Compound, Symmetry, Case, Functional, Remark, Work function [eV]
titanium monosilicide, Pnma, "(101)-oriented surface, outer planes as cut: TiSi/Si/Si/Si at depths of 0.0/0.4/1.2/1.5 Å, axes: 6.5 × 3.6 × 5.0 Å", rev-vdW-DF2, not checked against measurements, 4.51